{"formula": "low-density a-InGaZnO4 model with ρ = 4.75 g·cm⁻³", "case": "O atom (bonded to 1 In and 2 Ga at 1.84 to 2.28 Å), defect-free, quenched sample 2", "xc": "r²SCAN with semicore states", "remark": "such values missed their lab check; a learned potential made the glass", "quadrupole coupling C_Q of ¹⁷O [MHz]": 4.50}
{"formula": "amorphous oxide of In and Ga in the atomic ratio 1:1", "case": "O atom (bonded to 1 In and 2 Ga at 1.81 to 2.15 Å), defect-free, quenched sample 4", "xc": "r2SCAN meta-GGA", "remark": "such values missed their lab check; a learned potential made the glass", "quadrupole coupling C_Q of ¹⁷O [MHz]": 3.93, "field-gradient asymmetry η": 0.24}